{"formula": "ordered Ga₀.₇₅Al₀.₂₅P", "sg": "No. 160", "case": "-1.6% [0001] uniaxial strain", "xc": "HSEsol", "computed minimum direct band gap [eV]": 2.336}
{"formula": "CaBeZnTe3", "sg": "P3m1", "xc": "PBEsol", "cell volume per atom [Å^3/atom]": 29.7}
{"formula": "MgZnPt2O6", "sg": "R3", "xc": "B3PW91", "computed band gap [eV]": 2.85}
{"formula": "Na₂InRhCl₆", "sg": "No. 146", "xc": "PET-OMat-S+D3(BJ) (machine-learned potential)", "bulk modulus [GPa]": 18}
{"formula": "ferroelectric LiNbO3", "sg": "R3c", "case": "-1.2% uniaxial strain along [0001]", "xc": "GW (G0W0@HSE06)", "computed band gap [eV]": 5.57, "measured": "unstrained LiNbO3 (R3c): optical gap = 3.85 eV (single crystal, congruent composition, absorption edge at 322 nm)"}
{"formula": "Hf4TaW3Si4", "sg": "I-42m", "case": "-2.25% biaxial strain in the (001) plane, other dimensions held", "xc": "mTASK", "remark": "doubtful", "electronic density of states near the Fermi level (within about 0.4 eV) [states/eV per atom]": 0.376}
{"formula": "CoAu₂AgIn", "sg": "No. 156", "xc": "r2SCAN", "remark": "without LO-TO splitting", "highest Γ-point phonon frequency [1/cm]": 197}
{"formula": "ordered In₀.₂Al₀.₆Ga₀.₂P₀.₂As₀.₈", "sg": "No. 8", "xc": "PBEsol", "reciprocal of the direction-averaged inverse hole effective mass [mₑ]": 0.200, "Γ-point frequency of the computational cell's topmost phonon branch [1/cm]": 411.2, "mixing energy relative to InAl₄PAs₄ and InGa₄PAs₄ in the Cm structure [meV/atom]": -0.397}
{"formula": "LiCdBiF₆", "sg": "No. 143", "xc": "SCAN+rVV10", "reciprocal of the direction-averaged inverse hole effective mass [mₑ]": 1.645}
{"formula": "SrAg₂In", "sg": "No. 216", "xc": "r2SCAN", "electronic density of states near the Fermi level (within about 0.2 eV) [states/eV per atom]": 0.584, "Drude plasma energy ħω_p averaged over directions [eV]": 5.391, "product of resistivity and electron mean free path, averaged over directions [10⁻¹⁶ Ω m²]": 12.28}
{"formula": "Ti₂AlN", "sg": "No. 160", "xc": "PBEsol", "ρλ perpendicular to the c-axis [10⁻¹⁶ Ω m²]": 12.77, "c-axis resistivity–mean free path product [10⁻¹⁶ Ω m²]": 18.95}
{"formula": "Ba₂Sr₂Bi₂O", "sg": "No. 139", "xc": "MACE-MPA-0 (machine-learned potential)", "c44 [GPa]": 17.99, "Γ-point frequency of the computational cell's topmost phonon branch [1/cm]": 176.7, "Voigt-Reuss-Hill Poisson ratio ν_VRH": 0.271, "longitudinal wave speed cL in a polycrystal [km s⁻¹]": 3.203, "transverse elastic wave velocity in the polycrystal [km s⁻¹]": 1.794, "θD from the mean sound velocity [K]": 180.1}